First-principles data

sinoite (N₂OSi₂), +2.4% shear, axes [100] and [010] by HSE06 => average distance from each atom to its closest neighbor 1.661 Å, shortest O–X distance (X in the first shell) 1.622 Å, d_max from O to its first coordination shell 1.623 Å
Hf₃S₂Se₆V [P3m1, no. 156] by rev-vdW-DF2 => unit-cell edge length a 3.634 Å, lattice constant c 24.02 Å, theoretical density 6.795 g cm⁻³, average distance from each atom to its closest neighbor 2.590 Å
GaLi₃Te₄ [I-42m, no. 121] by HSE06 => average volume per atom 28.9 Å3/atom
Bi₂FeO₆Sr [R3, no. 146], spin-parallel state by r²SCAN => magnetization M 0.40 μB per atom